YCu8Zn3 (P3m1) by r2SCAN meta-GGA -> minimum Cu–Cu interatomic distance 2.38 angstrom, distance between the nearest copper and zinc atoms 2.68 angstrom, distance between the nearest yttrium and copper atoms 2.86 angstrom
NaCr2Cl6 (C2/m) by r2SCAN+U -> distance between the nearest chromium and chlorine atoms 2.37 angstrom, distance between the nearest sodium and chlorine atoms 2.80 angstrom
Cs3HgBr5 (Pnma) by r2SCAN+rVV10 shifted to the HSE06 gap -> long-wavelength limit of the optical refractive index n∞ 1.78, ε∞ 3.18, refractive index n (λ = 589 nm) 1.83, Δn (long-wavelength limit) 0.042, birefringence value (Δn) at λ = 589 nm 0.044, Abbe no. 22
Zr5Ru4Zn (P4/mmm) by r2SCAN meta-GGA -> calculated E_gap 0.00 eV
C14H14N6O (Cc) by r2SCAN+rVV10 shifted to the HSE06 gap -> optical absorption edge at 1 μm⁻¹ (direct transitions only) 5.84 eV, calculated offset of the absorption onset above the band gap 0.07 eV, optical absorption edge at 10 μm⁻¹ (direct transitions only) 5.96 eV, 589 nm absorption coefficient due to k-conserving transitions 0.00 per μm, ideal solar cell efficiency for a 0.5 μm thick absorber with direct absorption only 0.0 %
Tl2PbGeCl6 (C2/m) by r2SCAN+rVV10 -> splitting of the top two valence bands 1.75 eV
C20H20N2O6 (P-1) by r2SCAN meta-GGA -> non-SOC r2SCAN band gap 2.17 eV
Na4LiNi5O10 (C2/m) by r2SCAN+U -> me* along b 1.4 m0, conduction-band effective mass along c 3.2 m0